Compound; Space group; Case; Method; Remark; Result
Ga2PSb; No. 115; (001) in-plane biaxial strain of +3%; r2SCAN; without LO-TO splitting; highest optical phonon frequency at Γ 312 cm⁻¹
nickel titanium lead oxide Ni4TiPbO8; No. 216; fixed Ni4TiGeO8 cell; PBEsol; without LO-TO splitting; highest optical phonon frequency at Γ 706 cm⁻¹
Ga3AlO6; Cm; -1% uniaxial strain along [010]; GFN1-xTB (tight binding); -; "E_strained − E_unstrained 0.624 meV per atom; stress along the uniaxial loading direction (positive for tension) -1.798 GPa"
zinc aluminate spinel; -; (001) in-plane biaxial strain of -0.8%; rigid-ion Morse (force field); -; "E_strained − E_unstrained 0.878 meV per atom; mean in-plane stress (negative in compression) -1.910 GPa"
Co-Cu-Al compound Co3Cu3Al2; No. 166; -; PBEsol; -; E_form -0.1 eV per atom
indium gallium selenide InGa3Se4; No. 156; (0001) in-plane biaxial strain of -1.5%; GW (G0W0@PBE); -; calculated minimum direct energy gap 1.745 eV
Y3InC; Pm-3m; -; optB88-vdW; -; volume per atom 24 Å3/atom
tungsten molybdenum oxide W3MoO12; No. 25; (100) in-plane biaxial strain of +1.5%; HSE06@PBE; -; calculated energy band gap 2.0 eV